Calculated properties

r2SCAN-D4/SMD//B3LYP-D4 with no outer waters predicts that the reaction of [Hf(OH)$_{6}$]²⁻ with C$_{4}$H$_{6}$O$_{5}$ in water to give [Hf(C$_{4}$H$_{3}$O$_{5}$)(OH)$_{3}$]²⁻ plus 3 H$_{2}$O (ligand, in any protonation state: L-malate) (remark: not checked against measurements, and ωB97M-V/SMD's mean absolute error on binding constants is 9.3 log units) has a log10 of the equilibrium constant at 25 °C of 24.5.

DD-PBE0 on HSE06 geometries gives the point defect Re$_{Al}$ in sapphire (Al$_{2}$O$_{3}$) (charge +1, spin 3/2, about C3 symmetry, nucleus: Al with 6 O at 1.85 to 1.97 Å, 3.3 Å from the atom with the most spin, mean of 3 alike) a quadrupole coupling eQVzz/h of ²⁷Al of 1.81 MHz and a net spin on the atom (in its Voronoi cell) of 0.005 electrons.

LAK on r2SCAN geometries predicts that a Zn atom (bonded to 4 O; 2.04 Å from the defect) at an O vacancy with one H 3.2 Å away (charge -1; as H on metal; the missing O was bonded to 4 Zn; the metals nearest to the vacant site are Zn at 1.5 Å, Zn at 1.6 Å, Zn at 2.0 Å, Zn at 2.7 Å and Zn at 3.2 Å) in amorphous ternary oxide containing indium and zinc in a mole ratio of 1 to 3 (remark: such values missed their lab check; a learned potential made the glass; it may ionize in a larger cell; metals trap two of the electrons, and in HSE06 such forms are almost never as stable as charge +1; the sign means little, as η is near 1) has a quadrupole coupling C_Q of ⁶⁷Zn of 8.5 MHz.

rev-vdW-DF2//r2SCAN+rVV10 gives the reaction CCl4(g) → CCl3* + Cl* (dissociative adsorption; CCl3 goes to the As atom and Cl to the Ga atom) at two bonded surface atoms (bare Ga and bare As) on bare GaAs(110) surface (surface supercell of 1.35 nm²) (remark: not checked against measurements) an adsorption energy before reaction (negative if bound) of -0.38 eV and a reaction energy (from the separated reactants to the product) of -1.88 eV.